Computed values

Calculations on barium-doped Hf0.5Zr0.5O2, monoclinic P21/c polymorph, 3.12% cation-site substitution, 1.56% of O sites vacant as compensation (Zr16Hf15BaO63 SQS supercell, one configuration, matched to the polar phase's (111) plane at 0% biaxial strain, own lowest-energy orientation) with r2SCAN+rVV10 (remark: not checked against measurements; the monoclinic phase is strongly distorted; linear only in small fields) yield an average clamped static dielectric constant of 26.5, a clamped out-of-plane static permittivity, long axis ≈55° and twofold axis ≈55° from the film normal, normal within its acute angle of 25.5, a smallest principal component of the clamped static dielectric tensor of 17.3, an intermediate principal clamped static permittivity ε^S of 24.5 and a largest principal low-frequency dielectric constant, clamped (fixed strain) of 37.7. With vdW-DF2, we obtain for Zr(NEtMe)4 adsorbed on bare NiSi(010), in the setting Pnma, whose b is the shortest axis (coverage 0.44 per nm², intact) (remark: partly dissociated, with a bond stretched by over 18%; the thin slab distorts; the surface is metastable, as it has a lower form) a minimum N-Si distance between adsorbate N and surface Si of 1.91 angstrom. With PBEsol + non-self-consistent spin-orbit coupling on rescaled r2SCAN geometries, we obtain for a free-standing 1.37 nm thick (111) film of Mo (space group Im-3m) (15 atomic layers, 300 K, current along [1-21]) (remark: not checked against measurements) a ballistic conductance per unit width at E − E_F = -0.2 eV of 10.9 G₀/nm, a ballistic conductance per unit width at E − E_F = -0.1 eV of 8.82 G₀/nm, a ballistic conductance per unit width at E − E_F = +0.1 eV of 8.21 G₀/nm and a ballistic conductance per unit width at E − E_F = +0.2 eV of 7.06 G₀/nm. Calculations on an O atom (neighbours Ga at 1.84 Å (which has 4 O), Ga at 2.01 Å (5 O), In at 2.08 Å (6 O); 2.77 Å from the defect) at an O vacancy (charge +2; the missing O was bonded to 2 In and 1 Ga; nearest metals In at 2.1 Å, In at 2.4 Å, Ga at 2.6 Å, Ga at 3.6 Å and In at 3.7 Å) in amorphous In-Ga-O with In:Ga = 1:1 (1 eV line broadening, absolute energy scale set by the measured peak of ZnO) with LAK with a full core hole on r2SCAN geometries (remark: such values missed their lab check; a learned potential made the glass; includes a lasting rearrangement of the glass) yield an oxygen K-edge XAS onset (0.25 Mb cross-section threshold) of 531.88 eV, an absorption-weighted mean photon energy ⟨E⟩ at the O K edge from 528 to 548 eV of 538.84 eV, an O K-edge XAS peak position (1st of 3 peaks) of 534.4 eV, an absorption peak position E_peak at the O K edge (peak 2 of 3) of 538.0 eV and an O K-edge XANES peak position (peak 3 of 3) of 546.4 eV.